DFT results

r2SCAN gives a (201̄)-oriented surface of monoclinic LaMg₄O(BO₃)₃ (Cm) a surface energy per unit area of 0.61 J m-2.
r2SCAN+rVV10 gives a (401̄)-oriented surface of monoclinic Fe₅B₂ (C2/c) a surface energy per unit area of 3.13 J m-2.